Computed values

Formula; Functional; Remark; Adsorption energy from the free atom (negative if bound) [eV]
a single Cu adatom on Al(111) with Zn in a quarter of its top layer; RPBE; "the same calculation in r2SCAN+rVV10 missed its lab check on metal adatoms; the added element's arrangement is assumed"; -2.440
a single Ag adatom on Au(100); RPBE; the same calculation in r2SCAN+rVV10 missed its lab check on metal adatoms; -1.903